Computed values

LAK with a full core hole on r²SCAN geometries run on a-In–Ga–Zn–O with cation ratio In:Ga:Zn = 3:1:2, O atom (neighbours Zn at 1.99 Å (which has 4 O), In at 2.14 Å (5 O), In at 2.30 Å (5 O), In at 2.39 Å (4 O); 2.97 Å from the defect) at an O vacancy (charge 0; the missing O was bonded to 3 In and 1 Zn; nearest metals Zn at 1.5 Å, In at 2.0 Å, In at 2.4 Å, In at 2.7 Å and In at 3.4 Å) (remark: such values missed their lab check; a learned potential made the glass; includes a lasting rearrangement of the glass) finished: shift of the onset of the O K-edge absorption (relative to the same atom without the defect) = -0.21 eV, shift of the centroid of the O K-edge absorption (relative to the same atom without the defect) = -0.30 eV
ωB97M-V//ωB97X-D3(BJ) run on gas-phase reaction Hf(CH3O)(MeCp)2(CH3) + SiH3NHSiH3 → Hf(N(SiH3)2)(MeCp)2(CH3) + CH3OH, second reactant: a molecular model of an imide bridge; surface modeled: silicon nitride finished: Eckart tunneling factor at the highest transition state (100 °C) = 1.6, Eckart tunneling factor at the highest transition state (200 °C) = 1.3, Eckart tunneling factor at the highest transition state (300 °C) = 1.2, Eckart tunneling factor at the highest transition state (400 °C) = 1.2